We ran r2SCAN meta-GGA on hexagonal Y₃CrAl₃Sn₂ in P6̄2m and found that its Y 4d partial density of states at the Fermi level per eV per Y atom is 0.36, its Cr 3d partial density of states at the Fermi level per eV per Cr atom is 0.30, its Al 3p partial density of states at the Fermi level per eV per Al atom is 0.11, its Sn 5s partial density of states at the Fermi level per eV per Sn atom is 0.008 and its Sn 5p partial density of states at the Fermi level per eV per Sn atom is 0.12. We ran r2SCAN meta-GGA on LaNbMnGe2 in I-4m2 and found that its free-carrier plasma energy without interband screening is 2.13 eV, its minimum unscreened plasma energy over polarizations is 2.02 eV, its position of the lowest plasmon resonance is 15.27 eV, its fraction of incident sunlight absorbed by an opaque specimen is 51 %, its T_vis of a 10 nm film is 24 % and its width of the photon-energy range with hyperbolic dispersion is 0.00 eV.